amorphous InGaZnO4, O atom (bonded to 1 Ga and 2 Zn at 1.82 to 1.98 Å), defect-free, melt-quenched sample 1 by r²SCAN with semicore states (remark: such values missed their lab check; a learned potential made the glass) → C_Q(¹⁷O) 4.78 MHz